According to DFT-r2SCAN, La₅ZnGe₂ (space group I4/mcm) has a states at the Fermi level per eV per atom of its element (La 5d) of 0.95, a states at the Fermi level per eV per atom of its element (La 4f) of 0.083, a states at the Fermi level per eV per atom of its element (Zn 3d) of 0.015, a states at the Fermi level per eV per atom of its element (Ge 4s) of 0.013 and a states at the Fermi level per eV per atom of its element (Ge 4p) of 0.16.

At the DFT-r2SCAN level, Zr₃RhSe (space group Cmcm) shows a volume of 20.9 Å³/atom.

At the r2SCAN+U level, Tl₃Mn₂CrF₉ (space group C2/m) shows a formation energy of -2.52 eV/atom.

According to DFT-r2SCAN, Ti2Mo4In3C3 (space group C2/c) has a volume of 14.7 Å³/atom.